At the RPBE on rescaled rev-vdW-DF2 geometries level, inward migration of atomic nitrogen at the (110) surface of rhodium (N coverage 1.6 atoms/nm², from the most stable surface site to the most stable subsurface site up to 2.15 Å deep) shows an Ea (overall, without ZPE) of 1.02 eV. According to RPBE on rescaled rev-vdW-DF2 geometries, inward migration of atomic carbon at the (100) surface of iridium (1.7 C atoms/nm², from the lowest-energy site within 2.15 Å below the surface to the lowest-energy site at a depth of 2.15–4.3 Å) (remark: the real surface reconstructs, unlike this one) has an Ea (overall, without ZPE) of 1.73 eV.